With HSE06 + Boltzmann transport with a constant mean free path, we obtain for BiPd (space group P6$_{3}$/mmc) (r2SCAN-optimized geometry) (remark: the same calculation in r2SCAN missed its lab check) an apparent Hall density at T = 295 K based on the magnitude of the average R$_{H}$ of 4.59 ×10²² cm⁻³ and a Hall mobility at 295 K normalized to a 1 nm mean free path of 1.31 cm²/Vs.
Calculations on LuPPt (space group P$\bar{6}$m2) (r2SCAN-optimized geometry) with HSE06 + Boltzmann transport with a constant mean free path (remark: the same calculation in r2SCAN missed its lab check; the lattice has imaginary phonons at 295 K in one or more functionals) yield an apparent Hall density at T = 295 K based on the magnitude of the average R$_{H}$ of 1.75 ×10²² cm⁻³ and a Hall mobility at 295 K normalized to a 1 nm mean free path of 2.10 cm²/Vs.
Calculations on Bi$_{3}$Sr$_{2}$ (space group Pnna) (structure relaxed with r2SCAN, axes chosen so that a > b > c) with r2SCAN with spin–orbit coupling + Boltzmann transport with a constant mean free path (remark: the same calculation in r2SCAN missed its lab check; without dispersion, so weakly bound layers or chains may lie too far apart; so anisotropic that a polycrystal's value can lie far from the mean) yield an apparent Hall density at T = 295 K based on the magnitude of the average R$_{H}$ of 0.561 ×10²² cm⁻³ and a Hall mobility at 295 K normalized to a 1 nm mean free path of 2.31 cm²/Vs.
Calculations on CaMgPd (space group Pnma) (r2SCAN cell and atomic positions, with c > a > b) with LAK + Boltzmann transport with a constant mean free path (remark: the same calculation in r2SCAN missed its lab check) yield an apparent Hall density at T = 295 K based on the magnitude of the average R$_{H}$ of 6.17 ×10²² cm⁻³ and a Hall mobility at 295 K normalized to a 1 nm mean free path of 0.630 cm²/Vs.
Calculations on B$_{4}$Ir$_{4}$La (space group P4$_{2}$/n) (r2SCAN-optimized geometry) with LAK + Boltzmann transport with a constant mean free path (remark: the same calculation in r2SCAN missed its lab check; so anisotropic that a polycrystal's value can lie far from the mean) yield an apparent Hall density at T = 295 K based on the magnitude of the average R$_{H}$ of 0.754 ×10²² cm⁻³ and a Hall mobility at 295 K normalized to a 1 nm mean free path of 2.79 cm²/Vs.
With r2SCAN + Boltzmann transport with a constant mean free path, we obtain for CaIn$_{4}$Ni (space group Cmcm) (at the r2SCAN equilibrium geometry, lattice constants ordered a < c < b) (remark: this method missed its lab check) an apparent Hall density at T = 295 K based on the magnitude of the average R$_{H}$ of 3.28 ×10²² cm⁻³ and a Hall mobility at 295 K normalized to a 1 nm mean free path of 1.18 cm²/Vs.
With LAK + Boltzmann transport with a constant mean free path, we obtain for LaAg2 (space group Imma) (r2SCAN structure, axes a < b < c) (remark: the same calculation in r2SCAN missed its lab check) an apparent Hall density at T = 295 K based on the magnitude of the average R$_{H}$ of 8.72 ×10²² cm⁻³ and a Hall mobility at 295 K normalized to a 1 nm mean free path of 0.472 cm²/Vs.
With r2SCAN with spin–orbit coupling + Boltzmann transport with a constant mean free path, we obtain for BNbRu (space group Pmma) (r2SCAN-optimized geometry with lattice parameters b < c < a) (remark: the same calculation in r2SCAN missed its lab check; so anisotropic that a polycrystal's value can lie far from the mean) an apparent Hall density at T = 295 K based on the magnitude of the average R$_{H}$ of 1.29 ×10²² cm⁻³ and a Hall mobility at 295 K normalized to a 1 nm mean free path of 3.16 cm²/Vs.
With HSE06 + Boltzmann transport with a constant mean free path, we obtain for CaNi$_{4}$Sn$_{2}$ (space group I4/mcm) (r2SCAN-optimized geometry) (remark: the same calculation in r2SCAN missed its lab check; so anisotropic that a polycrystal's value can lie far from the mean) an apparent Hall density at T = 295 K based on the magnitude of the average R$_{H}$ of 2.41 ×10²² cm⁻³ and a Hall mobility at 295 K normalized to a 1 nm mean free path of 1.65 cm²/Vs.
With PBEsol + Boltzmann transport with a constant mean free path, we obtain for trigonal barium silicide (space group P$\bar{3}$m1) (r2SCAN-optimized geometry) (remark: the same calculation in r2SCAN missed its lab check) an apparent Hall density at T = 295 K based on the magnitude of the average R$_{H}$ of 31.9 ×10²² cm⁻³ and a Hall mobility at 295 K normalized to a 1 nm mean free path of 0.0807 cm²/Vs.
Calculations on ScRe2O6 (space group P21/c) (r2SCAN structure, axes b < c < a) with r2SCAN with spin–orbit coupling + Boltzmann transport with a constant mean free path (remark: the same calculation in r2SCAN missed its lab check; so anisotropic that a polycrystal's value can lie far from the mean) yield an apparent Hall density at T = 295 K based on the magnitude of the average R$_{H}$ of 0.785 ×10²² cm⁻³ and a Hall mobility at 295 K normalized to a 1 nm mean free path of 2.70 cm²/Vs.
With HSE06 + Boltzmann transport with a constant mean free path, we obtain for molybdenum boron carbide (Mo$_{2}$BC) (space group Cmcm) (after r2SCAN structural relaxation, unit cell with c < a < b) (remark: the same calculation in r2SCAN missed its lab check; the lattice has imaginary phonons at 295 K in one or more functionals; so anisotropic that a polycrystal's value can lie far from the mean) an apparent Hall density at T = 295 K based on the magnitude of the average R$_{H}$ of 3.06 ×10²² cm⁻³ and a Hall mobility at 295 K normalized to a 1 nm mean free path of 1.79 cm²/Vs.
With LAK + Boltzmann transport with a constant mean free path, we obtain for Ga$_{3}$Rh (space group Cmcm) (at the r2SCAN equilibrium geometry, lattice constants ordered a < c < b) (remark: the same calculation in r2SCAN missed its lab check) an apparent Hall density at T = 295 K based on the magnitude of the average R$_{H}$ of 3.27 ×10²² cm⁻³ and a Hall mobility at 295 K normalized to a 1 nm mean free path of 1.16 cm²/Vs.
With PBEsol + Boltzmann transport with a constant mean free path, we obtain for Hf2Pd2In (space group P4/mbm) (r2SCAN structure) (remark: the same calculation in r2SCAN missed its lab check; so anisotropic that a polycrystal's value can lie far from the mean) an apparent Hall density at T = 295 K based on the magnitude of the average R$_{H}$ of 3.24 ×10²² cm⁻³ and a Hall mobility at 295 K normalized to a 1 nm mean free path of 1.18 cm²/Vs.
Calculations on Th3P4-type La$_{3}$Se$_{4}$ (r2SCAN-optimized geometry) with PBEsol + Boltzmann transport with a constant mean free path (remark: the same calculation in r2SCAN missed its lab check; without dispersion, so weakly bound layers or chains may lie too far apart) yield an apparent Hall density at T = 295 K based on the magnitude of the average R$_{H}$ of 0.638 ×10²² cm⁻³ and a Hall mobility at 295 K normalized to a 1 nm mean free path of 3.75 cm²/Vs.
Calculations on A15 SbV$_{3}$ (space group Pm$\bar{3}$n) (r2SCAN-optimized geometry) with r2SCAN + Boltzmann transport with a constant mean free path (remark: this method missed its lab check; the bands' parts of the mean Hall coefficient nearly cancel, so unequal scattering could change even its sign) yield an apparent Hall density at T = 295 K based on the magnitude of the average R$_{H}$ of 0.874 ×10²² cm⁻³ and a Hall mobility at 295 K normalized to a 1 nm mean free path of 2.30 cm²/Vs.
Calculations on Cu$_{2}$LiP$_{2}$ (space group I4/mmm) (r2SCAN-optimized geometry) with PBEsol + Boltzmann transport with a constant mean free path (remark: the same calculation in r2SCAN missed its lab check) yield an apparent Hall density at T = 295 K based on the magnitude of the average R$_{H}$ of 2.78 ×10²² cm⁻³ and a Hall mobility at 295 K normalized to a 1 nm mean free path of 1.31 cm²/Vs.
With r2SCAN + Boltzmann transport with a constant mean free path, we obtain for Ga$_{2}$LiPt (space group Fm$\bar{3}$m) (r2SCAN-optimized geometry) (remark: this method missed its lab check) an apparent Hall density at T = 295 K based on the magnitude of the average R$_{H}$ of 2.81 ×10²² cm⁻³ and a Hall mobility at 295 K normalized to a 1 nm mean free path of 2.02 cm²/Vs.
With PBEsol + Boltzmann transport with a constant mean free path, we obtain for La$_{3}$Pd$_{4}$Zn$_{4}$ (space group Immm) (structure optimized with r2SCAN, axes chosen so that c > b > a) (remark: the same calculation in r2SCAN missed its lab check) an apparent Hall density at T = 295 K based on the magnitude of the average R$_{H}$ of 6.00 ×10²² cm⁻³ and a Hall mobility at 295 K normalized to a 1 nm mean free path of 0.591 cm²/Vs.
With HSE06 + Boltzmann transport with a constant mean free path, we obtain for delta-Al$_{3}$Ni$_{2}$ (r2SCAN-optimized geometry) (remark: the same calculation in r2SCAN missed its lab check) an apparent Hall density at T = 295 K based on the magnitude of the average R$_{H}$ of 2.76 ×10²² cm⁻³ and a Hall mobility at 295 K normalized to a 1 nm mean free path of 1.67 cm²/Vs.
Calculations on Sc3OsC4 (space group Immm) (r2SCAN structure, axes a < b < c) with r2SCAN with spin–orbit coupling + Boltzmann transport with a constant mean free path (remark: the same calculation in r2SCAN missed its lab check; the mean Hall coefficient's sign depends on the scattering that is assumed; so anisotropic that a polycrystal's value can lie far from the mean) yield an apparent Hall density at T = 295 K based on the magnitude of the average R$_{H}$ of 3.81 ×10²² cm⁻³ and a Hall mobility at 295 K normalized to a 1 nm mean free path of 0.879 cm²/Vs.
Calculations on Al$_{9}$Co$_{2}$ (space group P2$_{1}$/c) (structure optimized with r2SCAN, axes chosen so that c > b > a) with PBEsol + Boltzmann transport with a constant mean free path (remark: the same calculation in r2SCAN missed its lab check; so anisotropic that a polycrystal's value can lie far from the mean) yield an apparent Hall density at T = 295 K based on the magnitude of the average R$_{H}$ of 2.51 ×10²² cm⁻³ and a Hall mobility at 295 K normalized to a 1 nm mean free path of 0.993 cm²/Vs.
With LAK + Boltzmann transport with a constant mean free path, we obtain for B2 YIn (space group Pm-3m) (r2SCAN structure) (remark: the same calculation in r2SCAN missed its lab check) an apparent Hall density at T = 295 K based on the magnitude of the average R$_{H}$ of 0.964 ×10²² cm⁻³ and a Hall mobility at 295 K normalized to a 1 nm mean free path of 2.64 cm²/Vs.
Calculations on Al$_{3}$AuLa (space group I4mm) (r2SCAN-optimized geometry) with r2SCAN with spin–orbit coupling + Boltzmann transport with a constant mean free path (remark: the same calculation in r2SCAN missed its lab check) yield an apparent Hall density at T = 295 K based on the magnitude of the average R$_{H}$ of 1.92 ×10²² cm⁻³ and a Hall mobility at 295 K normalized to a 1 nm mean free path of 1.41 cm²/Vs.
Calculations on Ag$_{2}$BaSn$_{2}$ (space group I4/mmm) (r2SCAN-optimized geometry) with LAK + Boltzmann transport with a constant mean free path (remark: the same calculation in r2SCAN missed its lab check) yield an apparent Hall density at T = 295 K based on the magnitude of the average R$_{H}$ of 12.8 ×10²² cm⁻³ and a Hall mobility at 295 K normalized to a 1 nm mean free path of 0.293 cm²/Vs.
Calculations on parkerite-type Bi$_{2}$Ni$_{3}$Se$_{2}$ (structure relaxed with r2SCAN, axes chosen so that a > b > c) with r2SCAN + Boltzmann transport with a constant mean free path (remark: this method missed its lab check; the bands' parts of the mean Hall coefficient nearly cancel, so unequal scattering could change even its sign) yield an apparent Hall density at T = 295 K based on the magnitude of the average R$_{H}$ of 3.97 ×10²² cm⁻³ and a Hall mobility at 295 K normalized to a 1 nm mean free path of 0.697 cm²/Vs.
Calculations on Mo$_{6}$Se$_{8}$Y (space group R$\bar{3}$) (r2SCAN-optimized geometry) with HSE06 + Boltzmann transport with a constant mean free path (remark: the same calculation in r2SCAN missed its lab check; the mean Hall coefficient's sign depends on the scattering that is assumed; so anisotropic that a polycrystal's value can lie far from the mean) yield an apparent Hall density at T = 295 K based on the magnitude of the average R$_{H}$ of 1.58 ×10²² cm⁻³ and a Hall mobility at 295 K normalized to a 1 nm mean free path of 0.766 cm²/Vs.
With LAK + Boltzmann transport with a constant mean free path, we obtain for Al$_{13}$Os$_{4}$ (space group C2/m) (r2SCAN-optimized geometry with lattice parameters b < c < a) (remark: the same calculation in r2SCAN missed its lab check; so anisotropic that a polycrystal's value can lie far from the mean) an apparent Hall density at T = 295 K based on the magnitude of the average R$_{H}$ of 0.753 ×10²² cm⁻³ and a Hall mobility at 295 K normalized to a 1 nm mean free path of 3.32 cm²/Vs.
With HSE06 + Boltzmann transport with a constant mean free path, we obtain for h-zirconium ruthenium phosphide (space group P$\bar{6}$2m) (r2SCAN-optimized geometry) (remark: the same calculation in r2SCAN missed its lab check; so anisotropic that a polycrystal's value can lie far from the mean) an apparent Hall density at T = 295 K based on the magnitude of the average R$_{H}$ of 1.25 ×10²² cm⁻³ and a Hall mobility at 295 K normalized to a 1 nm mean free path of 2.67 cm²/Vs.
With r2SCAN + Boltzmann transport with a constant mean free path, we obtain for 1T-cobalt ditelluride (r2SCAN-optimized geometry) (remark: this method missed its lab check; without dispersion, so weakly bound layers or chains may lie too far apart; so anisotropic that a polycrystal's value can lie far from the mean) an apparent Hall density at T = 295 K based on the magnitude of the average R$_{H}$ of 2.02 ×10²² cm⁻³ and a Hall mobility at 295 K normalized to a 1 nm mean free path of 1.94 cm²/Vs.
Calculations on Ag$_{2}$LaSi$_{2}$ (space group I4/mmm) (r2SCAN-optimized geometry) with PBEsol + Boltzmann transport with a constant mean free path (remark: the same calculation in r2SCAN missed its lab check) yield an apparent Hall density at T = 295 K based on the magnitude of the average R$_{H}$ of 1.39 ×10²² cm⁻³ and a Hall mobility at 295 K normalized to a 1 nm mean free path of 2.30 cm²/Vs.
Calculations on damiaoite (In$_{2}$Pt) (r2SCAN-optimized geometry) with r2SCAN + Boltzmann transport with a constant mean free path (remark: this method missed its lab check) yield an apparent Hall density at T = 295 K based on the magnitude of the average R$_{H}$ of 9.66 ×10²² cm⁻³ and a Hall mobility at 295 K normalized to a 1 nm mean free path of 0.679 cm²/Vs.